Computed values

formula  symmetry  functional  net moment [μB per atom]  measured
orthorhombic Ni5Pd2  Ibam, #72  r2SCAN  0.65  -
NaMgNpBr6  P-31c  r2SCAN+U  0.44  -
rhombohedral Fe (iron)  R-3m, #166  r2SCAN  2.79  Fe (cubic): saturation moment per atom 2.22 μB (low temperature)
LaYIn  P63/mmc  r2SCAN  0.33  -
orthorhombic BeMnRb2S4  Fddd, #70  r2SCAN+rVV10  0.00  -
tetragonal IrMnO4  I4_1md, #109  r2SCAN+U  0.34  -
MnNbS5  P21/m  r2SCAN+rVV10  0.00  -
orthorhombic BaCoF5  P2_12_12_1, #19  r2SCAN+U  0.00  -
monoclinic AgO3Se  P2_1/m, #11  r2SCAN+rVV10  0.09  -
cubic CCo6Zr2  Fm-3m, #225  r2SCAN  0.22  -
cubic NiPtRhSn  F-43m, #216  r2SCAN  0.09  -
trigonal Cr2GeTe6  P-31m, #162  r2SCAN+rVV10  0.00  -
monoclinic Br8NaNpPb2  P2/m, #10  r2SCAN+rVV10  0.33  -
TlNiRu2O8  C2/m  r2SCAN+U  0.08  -
monoclinic Cs2F7Li2Sr  C2/m, #12  r2SCAN  0.08  -
tetragonal Cr2O7Y2  I4_1/a, #88  r2SCAN+U  0.36  -